Simulation summary

CuLa₂O₁₂Se₄ in P2₁/c, #14 was studied in r2SCAN+U+rVV10, where its modulus of rigidity equals 20 GPa and its E equals 53 GPa.
Within r²SCAN, Zr2N2Te in C2/c is found to have a modulus of rigidity of 37 GPa and an E of 95 GPa.
Within r²SCAN, Al₃Ba₂O₁₈Sb₃Sr₄ in I4/mmm, #139 is found to have a modulus of rigidity of 110 GPa and an E of 273 GPa.
BeCsH₅Si in P2₁/c, #14 was studied in r²SCAN, where its modulus of rigidity equals 3 GPa and its E equals 8 GPa.
CMgTa₂ in P-3m1, #164 was studied in r²SCAN, where its modulus of rigidity equals 91 GPa and its E equals 225 GPa.
Al₆Cd₂Te₁₁ in P2₁, #4 was studied in r2SCAN+rVV10, where its modulus of rigidity equals 17 GPa and its E equals 43 GPa.
Pt was studied in r²SCAN, where its modulus of rigidity equals 50 GPa and its E equals 142 GPa. Experimentally, it has a shear modulus of 64 GPa (approximate, sample dependent) and a Young's modulus of 172 GPa (in tension).
Within r²SCAN, LaRuSc₃Sn₂Sr in P4/mmm, #123 is found to have a modulus of rigidity of 38 GPa and an E of 95 GPa.
Ba₂C₃Ca₃P₂ in Pnma, #62 was studied in r²SCAN, where its modulus of rigidity equals 21 GPa and its E equals 55 GPa.
Within r²SCAN, Bi₂O₇Ti₂ in Ima2, #46 is found to have a modulus of rigidity of 27 GPa and an E of 76 GPa.
Within r²SCAN, FeNi₁₂OsZn₂ in P4/mmm, #123 is found to have a modulus of rigidity of 100 GPa and an E of 259 GPa.
B2 PtSc was studied in GGA-PBEsol, where its modulus of rigidity equals 45 GPa and its E equals 122 GPa.